Computed values

We ran r2SCAN + a Boltzmann size-effect model on cubic PSn ((001) top surface, current along [110], single crystal with fully diffuse surfaces) (remark: not checked against measurements; its bulk resistivity comes from a calculation that missed its lab check) and found that its resistivity at 295 K for a film thickness of 5 nm is 13.7 micro-ohm cm, its resistivity at 295 K for a film thickness of 10 nm is 11.5 micro-ohm cm and its resistivity at 295 K for a film thickness of 20 nm is 10.3 micro-ohm cm.
When D022 Al3Hf (averaged over orientations, single crystal with fully diffuse surfaces, D022 structure) is calculated with r2SCAN + a Boltzmann size-effect model (remark: not checked against measurements; its bulk resistivity comes from a calculation that missed its lab check), the resistivity at 295 K for a film thickness of 5 nm is 23.1 micro-ohm cm, the resistivity at 295 K for a film thickness of 10 nm is 16.5 micro-ohm cm, the resistivity at 295 K for a film thickness of 20 nm is 12.9 micro-ohm cm and the resistivity at 295 K for a film thickness of 50 nm is 10.7 micro-ohm cm.
We ran RPBE + a Boltzmann size-effect model on Ca2GePd3 (R-3m, rhombohedral) (averaged over orientations, single crystal with fully diffuse surfaces) (remark: not checked against measurements; its bulk resistivity comes from a calculation that missed its lab check) and found that its resistivity at 295 K for a film thickness of 5 nm is 38.4 micro-ohm cm, its resistivity at 295 K for a film thickness of 10 nm is 27.7 micro-ohm cm, its resistivity at 295 K for a film thickness of 20 nm is 21.9 micro-ohm cm and its resistivity at 295 K for a film thickness of 50 nm is 18.2 micro-ohm cm.
When AsCu2 (P4/nmm, tetragonal) ((001) top surface, current in that plane and perpendicular to [100], single crystal with fully diffuse surfaces) is calculated with r2SCAN + a Boltzmann size-effect model (remark: not checked against measurements; its bulk resistivity comes from a calculation that missed its lab check), the resistivity at 295 K for a film thickness of 5 nm is 18.8 micro-ohm cm, the resistivity at 295 K for a film thickness of 10 nm is 15.6 micro-ohm cm and the resistivity at 295 K for a film thickness of 20 nm is 13.8 micro-ohm cm.
We ran r2SCAN + spin-orbit coupling + a Boltzmann size-effect model on AgCa (Cmcm, orthorhombic) (averaged over orientations, single crystal with fully diffuse surfaces) (remark: not checked against measurements; its bulk resistivity comes from a calculation that missed its lab check) and found that its resistivity at 295 K for a film thickness of 5 nm is 27.2 micro-ohm cm, its resistivity at 295 K for a film thickness of 10 nm is 20.0 micro-ohm cm, its resistivity at 295 K for a film thickness of 20 nm is 16.0 micro-ohm cm and its resistivity at 295 K for a film thickness of 50 nm is 13.6 micro-ohm cm.
We ran RPBE + a Boltzmann size-effect model on anti-post-perovskite NPV3 (averaged over orientations, single crystal with fully diffuse surfaces) (remark: not checked against measurements; its bulk resistivity comes from a calculation that missed its lab check; the phonons aren't converged; the mean free path is too short for Boltzmann transport to be reliable) and found that its resistivity at 295 K for a film thickness of 5 nm is 111 micro-ohm cm, its resistivity at 295 K for a film thickness of 10 nm is 105 micro-ohm cm, its resistivity at 295 K for a film thickness of 20 nm is 102 micro-ohm cm and its resistivity at 295 K for a film thickness of 50 nm is 100 micro-ohm cm.
When NiAs-type BiPt (P6_3/mmc, hexagonal) ((10-11) top surface, current in that plane and perpendicular to [-12-10], single crystal with fully diffuse surfaces) is calculated with r2SCAN + a Boltzmann size-effect model (remark: not checked against measurements; its bulk resistivity comes from a calculation that missed its lab check), the resistivity at 295 K for a film thickness of 5 nm is 23.7 micro-ohm cm, the resistivity at 295 K for a film thickness of 10 nm is 18.1 micro-ohm cm and the resistivity at 295 K for a film thickness of 20 nm is 15.4 micro-ohm cm.
When Ni5Al3 (Cmmm) ((010) top surface, current along [001], single crystal with fully diffuse surfaces, with the a axis shorter than b) is calculated with r2SCAN + a Boltzmann size-effect model (remark: not checked against measurements; its bulk resistivity comes from a calculation that missed its lab check), the resistivity at 295 K for a film thickness of 5 nm is 17.1 micro-ohm cm, the resistivity at 295 K for a film thickness of 10 nm is 14.2 micro-ohm cm and the resistivity at 295 K for a film thickness of 20 nm is 12.6 micro-ohm cm.
We ran r2SCAN + a Boltzmann size-effect model on hexagonal B2Re ((0001) top surface, current in that plane and perpendicular to [11-20], single crystal with fully diffuse surfaces) (remark: not checked against measurements; its bulk resistivity comes from a calculation that missed its lab check) and found that its resistivity at 295 K for a film thickness of 5 nm is 22.1 micro-ohm cm, its resistivity at 295 K for a film thickness of 10 nm is 18.1 micro-ohm cm and its resistivity at 295 K for a film thickness of 20 nm is 15.6 micro-ohm cm.
When beta′-CuZn (averaged over orientations, single crystal with fully diffuse surfaces) is calculated with r2SCAN + a Boltzmann size-effect model (remark: not checked against measurements; its bulk resistivity comes from a calculation that missed its lab check), the resistivity at 295 K for a film thickness of 5 nm is 10.3 micro-ohm cm, the resistivity at 295 K for a film thickness of 10 nm is 7.28 micro-ohm cm, the resistivity at 295 K for a film thickness of 20 nm is 5.58 micro-ohm cm and the resistivity at 295 K for a film thickness of 50 nm is 4.51 micro-ohm cm.
We ran r2SCAN + a Boltzmann size-effect model on NaTl-type LiZn (Fd-3m, cubic) ((111) top surface, current along [10-1], single crystal with fully diffuse surfaces) (remark: not checked against measurements; its bulk resistivity comes from a calculation that missed its lab check) and found that its resistivity at 295 K for a film thickness of 5 nm is 15.8 micro-ohm cm, its resistivity at 295 K for a film thickness of 10 nm is 11.5 micro-ohm cm and its resistivity at 295 K for a film thickness of 20 nm is 9.28 micro-ohm cm.
We ran r2SCAN + a Boltzmann size-effect model on Pd5Sr (P6/mmm, hexagonal) ((11-20) top surface, current in that plane and perpendicular to [0001], single crystal with fully diffuse surfaces) (remark: not checked against measurements; its bulk resistivity comes from a calculation that missed its lab check) and found that its resistivity at 295 K for a film thickness of 5 nm is 35.1 micro-ohm cm, its resistivity at 295 K for a film thickness of 10 nm is 28.6 micro-ohm cm and its resistivity at 295 K for a film thickness of 20 nm is 25.3 micro-ohm cm.
When BPd2 (Pnnm, orthorhombic) ((001) top surface, current in that plane and perpendicular to [100], single crystal with fully diffuse surfaces) is calculated with r2SCAN + a Boltzmann size-effect model (remark: not checked against measurements; its bulk resistivity comes from a calculation that missed its lab check), the resistivity at 295 K for a film thickness of 5 nm is 13.9 micro-ohm cm, the resistivity at 295 K for a film thickness of 10 nm is 10.9 micro-ohm cm and the resistivity at 295 K for a film thickness of 20 nm is 9.36 micro-ohm cm.
When Rh2Si2Y (I4/mmm, tetragonal) (averaged over orientations, single crystal with fully diffuse surfaces) is calculated with r2SCAN + spin-orbit coupling + a Boltzmann size-effect model (remark: not checked against measurements; its bulk resistivity comes from a calculation that missed its lab check), the resistivity at 295 K for a film thickness of 5 nm is 39.3 micro-ohm cm, the resistivity at 295 K for a film thickness of 10 nm is 30.5 micro-ohm cm, the resistivity at 295 K for a film thickness of 20 nm is 25.8 micro-ohm cm and the resistivity at 295 K for a film thickness of 50 nm is 23.0 micro-ohm cm.
When L12 AuCu3 ((110) top surface, current in that plane and perpendicular to [001], single crystal with fully diffuse surfaces) is calculated with r2SCAN + a Boltzmann size-effect model (remark: not checked against measurements; its bulk resistivity comes from a calculation that missed its lab check), the resistivity at 295 K for a film thickness of 5 nm is 14.8 micro-ohm cm, the resistivity at 295 K for a film thickness of 10 nm is 9.04 micro-ohm cm and the resistivity at 295 K for a film thickness of 20 nm is 6.02 micro-ohm cm.
We ran r2SCAN + a Boltzmann size-effect model on 4H-Ag (P6_3/mmc, hexagonal) ((0001) top surface, current in that plane and perpendicular to [11-20], single crystal with fully diffuse surfaces) and found that its resistivity at 295 K for a film thickness of 5 nm is 8.02 micro-ohm cm, its resistivity at 295 K for a film thickness of 10 nm is 5.34 micro-ohm cm and its resistivity at 295 K for a film thickness of 20 nm is 3.80 micro-ohm cm.
We ran r2SCAN + a Boltzmann size-effect model on RhZn (Pm-3m) ((001) top surface, current along [100], single crystal with fully diffuse surfaces) (remark: not checked against measurements; its bulk resistivity comes from a calculation that missed its lab check) and found that its resistivity at 295 K for a film thickness of 5 nm is 13.0 micro-ohm cm, its resistivity at 295 K for a film thickness of 10 nm is 9.01 micro-ohm cm and its resistivity at 295 K for a film thickness of 20 nm is 6.75 micro-ohm cm.
When delta-Al3Ni2 (P-3m1, trigonal) ((10-11) top surface, current along [-12-10], single crystal with fully diffuse surfaces) is calculated with r2SCAN + a Boltzmann size-effect model (remark: not checked against measurements; its bulk resistivity comes from a calculation that missed its lab check), the resistivity at 295 K for a film thickness of 5 nm is 14.9 micro-ohm cm, the resistivity at 295 K for a film thickness of 10 nm is 10.1 micro-ohm cm and the resistivity at 295 K for a film thickness of 20 nm is 7.40 micro-ohm cm.
We ran r2SCAN + a Boltzmann size-effect model on LiAg2Al (Fm-3m) ((111) top surface, current in that plane and perpendicular to [10-1], single crystal with fully diffuse surfaces) (remark: not checked against measurements; its bulk resistivity comes from a calculation that missed its lab check) and found that its resistivity at 295 K for a film thickness of 5 nm is 13.4 micro-ohm cm, its resistivity at 295 K for a film thickness of 10 nm is 9.26 micro-ohm cm and its resistivity at 295 K for a film thickness of 20 nm is 6.95 micro-ohm cm.
When L12 AlZr3 ((001) top surface, current in that plane and perpendicular to [100], single crystal with fully diffuse surfaces) is calculated with r2SCAN + a Boltzmann size-effect model (remark: not checked against measurements; its bulk resistivity comes from a calculation that missed its lab check), the resistivity at 295 K for a film thickness of 5 nm is 49.9 micro-ohm cm, the resistivity at 295 K for a film thickness of 10 nm is 42.7 micro-ohm cm and the resistivity at 295 K for a film thickness of 20 nm is 39.1 micro-ohm cm.
When GaLi2Pd (F-43m, cubic) ((001) top surface, current in that plane and perpendicular to [110], single crystal with fully diffuse surfaces) is calculated with r2SCAN + a Boltzmann size-effect model (remark: not checked against measurements; its bulk resistivity comes from a calculation that missed its lab check), the resistivity at 295 K for a film thickness of 5 nm is 18.1 micro-ohm cm, the resistivity at 295 K for a film thickness of 10 nm is 13.4 micro-ohm cm and the resistivity at 295 K for a film thickness of 20 nm is 10.9 micro-ohm cm.
When ordered Mg0.5Cd0.5Ag (Fm-3m, cubic) ((001) top surface, current along [110], single crystal with fully diffuse surfaces) is calculated with r2SCAN + a Boltzmann size-effect model (remark: not checked against measurements; its bulk resistivity comes from a calculation that missed its lab check), the resistivity at 295 K for a film thickness of 5 nm is 13.3 micro-ohm cm, the resistivity at 295 K for a film thickness of 10 nm is 9.18 micro-ohm cm and the resistivity at 295 K for a film thickness of 20 nm is 6.86 micro-ohm cm.
We ran r2SCAN + a Boltzmann size-effect model on ScNi (Pm-3m) ((110) top surface, current along [001], single crystal with fully diffuse surfaces) (remark: not checked against measurements; its bulk resistivity comes from a calculation that missed its lab check) and found that its resistivity at 295 K for a film thickness of 5 nm is 12.8 micro-ohm cm, its resistivity at 295 K for a film thickness of 10 nm is 10.6 micro-ohm cm and its resistivity at 295 K for a film thickness of 20 nm is 9.42 micro-ohm cm.
We ran r2SCAN + a Boltzmann size-effect model on AlB2-type B2V (P6/mmm, hexagonal) ((11-20) top surface, current in that plane and perpendicular to [0001], single crystal with fully diffuse surfaces) (remark: not checked against measurements; its bulk resistivity comes from a calculation that missed its lab check) and found that its resistivity at 295 K for a film thickness of 5 nm is 16.0 micro-ohm cm, its resistivity at 295 K for a film thickness of 10 nm is 12.5 micro-ohm cm and its resistivity at 295 K for a film thickness of 20 nm is 10.6 micro-ohm cm.
We ran r2SCAN + spin-orbit coupling + a Boltzmann size-effect model on rock-salt YS (Fm-3m) (averaged over orientations, single crystal with fully diffuse surfaces) (remark: not checked against measurements; its bulk resistivity comes from a calculation that missed its lab check) and found that its resistivity at 295 K for a film thickness of 5 nm is 33.4 micro-ohm cm, its resistivity at 295 K for a film thickness of 10 nm is 28.3 micro-ohm cm, its resistivity at 295 K for a film thickness of 20 nm is 25.9 micro-ohm cm and its resistivity at 295 K for a film thickness of 50 nm is 24.5 micro-ohm cm.
When ZrSi2 (Cmcm) (averaged over orientations, single crystal with fully diffuse surfaces) is calculated with PBEsol + a Boltzmann size-effect model (remark: not checked against measurements; its bulk resistivity comes from a calculation that missed its lab check), the resistivity at 295 K for a film thickness of 5 nm is 45.1 micro-ohm cm, the resistivity at 295 K for a film thickness of 10 nm is 32.6 micro-ohm cm, the resistivity at 295 K for a film thickness of 20 nm is 25.6 micro-ohm cm and the resistivity at 295 K for a film thickness of 50 nm is 21.2 micro-ohm cm.
When Pd2In3 (P-3m1) ((0001) top surface, current along [11-20], single crystal with fully diffuse surfaces) is calculated with r2SCAN + a Boltzmann size-effect model (remark: not checked against measurements; its bulk resistivity comes from a calculation that missed its lab check), the resistivity at 295 K for a film thickness of 5 nm is 17.4 micro-ohm cm, the resistivity at 295 K for a film thickness of 10 nm is 12.6 micro-ohm cm and the resistivity at 295 K for a film thickness of 20 nm is 10.0 micro-ohm cm.
When C15 Mo2Zr (Fd-3m, cubic) ((001) top surface, current along [110], single crystal with fully diffuse surfaces) is calculated with r2SCAN + a Boltzmann size-effect model (remark: not checked against measurements; its bulk resistivity comes from a calculation that missed its lab check), the resistivity at 295 K for a film thickness of 5 nm is 24.1 micro-ohm cm, the resistivity at 295 K for a film thickness of 10 nm is 18.8 micro-ohm cm and the resistivity at 295 K for a film thickness of 20 nm is 15.8 micro-ohm cm.
We ran r2SCAN + a Boltzmann size-effect model on B19 AuCd (Pmma) ((011) top surface, current along [100], single crystal with fully diffuse surfaces) (remark: not checked against measurements; its bulk resistivity comes from a calculation that missed its lab check) and found that its resistivity at 295 K for a film thickness of 5 nm is 15.2 micro-ohm cm, its resistivity at 295 K for a film thickness of 10 nm is 11.2 micro-ohm cm and its resistivity at 295 K for a film thickness of 20 nm is 8.97 micro-ohm cm.
When Al2IrLi (Fm-3m, cubic) (averaged over orientations, single crystal with fully diffuse surfaces) is calculated with r2SCAN + a Boltzmann size-effect model (remark: not checked against measurements; its bulk resistivity comes from a calculation that missed its lab check), the resistivity at 295 K for a film thickness of 5 nm is 18.1 micro-ohm cm, the resistivity at 295 K for a film thickness of 10 nm is 14.0 micro-ohm cm, the resistivity at 295 K for a film thickness of 20 nm is 11.8 micro-ohm cm and the resistivity at 295 K for a film thickness of 50 nm is 10.5 micro-ohm cm.
When Al3Cu2 (P-3m1, trigonal) ((0001) top surface, current in that plane and perpendicular to [11-20], single crystal with fully diffuse surfaces) is calculated with r2SCAN + a Boltzmann size-effect model (remark: not checked against measurements; its bulk resistivity comes from a calculation that missed its lab check), the resistivity at 295 K for a film thickness of 5 nm is 22.0 micro-ohm cm, the resistivity at 295 K for a film thickness of 10 nm is 14.3 micro-ohm cm and the resistivity at 295 K for a film thickness of 20 nm is 10.1 micro-ohm cm.
When γ-BeCu ((001) top surface, current along [100], single crystal with fully diffuse surfaces) is calculated with r2SCAN + a Boltzmann size-effect model (remark: not checked against measurements; its bulk resistivity comes from a calculation that missed its lab check), the resistivity at 295 K for a film thickness of 5 nm is 8.89 micro-ohm cm, the resistivity at 295 K for a film thickness of 10 nm is 6.54 micro-ohm cm and the resistivity at 295 K for a film thickness of 20 nm is 5.22 micro-ohm cm.